r2SCAN+rVV10 predicts that a neutral Se vacancy in LiSr2Cu2O2Se2 (I4/mmm) has a total magnetic moment difference (cell with one vacancy minus perfect cell) of 3.25 Bohr magnetons.
r²SCAN gives WIn6O12 (R-3) an energy of the self-trapped hole level above the valence band maximum of 2.03 eV, a hole self-trapping energy of 0.79 eV and a depth of the self-trapped hole level on O of 2.03 eV.
r²SCAN gives LaGe3 (Cmcm) (remark: another defect is cheaper) a lowest energy change on exchanging the positions of two dissimilar atoms of 1.88 eV.
r²SCAN gives the (121) surface plane of Rh4Hf3Si4 (Immm) a work function φ of 4.49 eV.
HSE06 gives NbBrCl4 (P-1) a calculated electronic band gap of 2.91 eV.
TASK gives tungsten oxytetrafluoride (I4) a calculated energy difference ΔEg between the smallest direct and fundamental band gaps in TASK of 0.11 eV.
r2SCAN+rVV10 gives MnCaSe2 (R-3m) a net magnetization of 0.00 Bohr magnetons per atom.
HSE06 predicts that magnesium zirconate (R3c) has a calculated electronic band gap of 6.51 eV.
r²SCAN gives the (10-11) surface of MgFe6Ge6 (P6/mmm) a work function φ of 4.19 eV.
r2SCAN+rVV10 gives ordered Mg0.75Hg0.25Te (P-43m) a density ρ of 4.83 g/cm³, an energy above the convex hull of competing phases of 10 meV atom⁻¹ and an energy of cohesion of 2.83 eV/atom.
r²SCAN predicts that Ga3Ir4Mn (Pmmm) has an average volume per atom of 13.9 Å3/atom.
r2SCAN+rVV10 predicts that RhAu7 (Fm-3m) has an average volume per atom of 16.7 Å3/atom.
r²SCAN predicts that the (111) surface plane of VNb (Pm-3m) has a work function φ of 3.82 eV.
r²SCAN predicts that CdZn4Te5 (P3m1) has a bulk elastic modulus of 47 GPa.
DD-RSH-CAM with spin-orbit coupling gives ordered Sr0.5Ca0.5P (P-62m) a calculated electronic band gap of 1.34 eV.
When K2GeTe4 (monoclinic) is measured, the density is 4.23 g/cm³ (directly measured). r2SCAN+rVV10 predicts that K2GeTe4 (P21/c) has a density ρ of 4.26 g/cm³, an energy above the convex hull of competing phases of 5 meV atom⁻¹ and an energy of cohesion of 2.92 eV/atom.